Simulation summary

| compound | symmetry | theory | remark | heat of formation [eV atom⁻¹] |
|---|---|---|---|---|
| chalcopyrite CdSb2Sn | - | PET-MAD-S 1.6 (machine-learned potential) | - | -0.09 |
| Re2S3Te | Imm2 | PET-OMat-S (machine-learned potential) | doubtful: it includes the strain energy of another functional's geometry | -0.19 |
| K6NbSbSe8 | R3 | DFT-PBEsol | - | -0.95 |
| Cu2Hg2N | P4/mmm | PET-OMat-S (machine-learned potential) | - | 0.41 |
| ScBN2 | R3m | DFT-PBE | - | -0.66 |
| MnO6Pb2Ti | P4/mmm | RPBE | - | -1.77 |
| NiV3 | Pm-3n | DFT-PBEsol | - | -0.17 |
| Cu2InAlO4 | C2/m | DFT-r2SCAN | doubtful: it includes the strain energy of another functional's geometry | -1.78 |